Mg3GaSn4 in Pmmm, Zn substituting for Ga, 1 in 4 by DFT (r2SCAN) (remark: doubtful: the k-mesh, or the interpolation on it, may be too coarse) -> a 4.297 Å, cell parameter along the b axis 4.401 Å, unit-cell parameter c 9.812 Å, average nearest-neighbor distance at the 12-coordinate dopant site 3.172 Å
Hf$_2$Sb in I4/mmm, #139, bismuth on the antimony site, 1 of 16 replaced by DFT (r2SCAN) -> a 3.697 Å, unit-cell parameter c 9.546 Å, average nearest-neighbor distance at the 10-coordinate dopant site 3.101 Å, change in average atomic volume 0.334 %
ZrSe2 in C2/m, Bi substituting for Se, 1 in 24 by r2SCAN+D3(BJ) -> a 6.559 Å, cell parameter along the b axis 3.777 Å, unit-cell parameter c 6.761 Å, average nearest-neighbor distance at the 3-coordinate dopant site 3.059 Å, change in average atomic volume 0.711 %
In$_3$Ga$_2$AlAs$_6$ in Pmm2, #25 by DFT (r2SCAN) -> a 4.157 Å, cell parameter along the b axis 12.47 Å, unit-cell parameter c 5.906 Å
La$_3$YO$_6$ in R-3, #148, nitrogen on the oxygen site (site 1 of 2), 1 of 24 replaced by hybrid DFT (HSE06) -> a 10.12 Å, unit-cell parameter c 11.80 Å, average nearest-neighbor distance at the 4-coordinate dopant site 2.441 Å, change in average atomic volume 0.402 %
Hf2CN4 in P-3m1, Bi substituting for Hf, 1 in 8 by DFT (r2SCAN) -> a 3.549 Å, unit-cell parameter c 8.088 Å, average nearest-neighbor distance at the 4-coordinate dopant site 2.234 Å, change in average atomic volume 2.562 %
Cu$_9$Zn$_2$Ge in P4/mmm, #123 by DFT (r2SCAN) -> a 3.661 Å, unit-cell parameter c 10.79 Å
Nb$_2$FeGa$_3$ in P6$_3$/mmc, #194, manganese on the iron site, 1 of 6 replaced by DFT-PBEsol (remark: doubtful) -> a 5.023 Å, unit-cell parameter c 7.903 Å, average nearest-neighbor distance at the 6-coordinate dopant site 2.482 Å, change in average atomic volume 0.502 %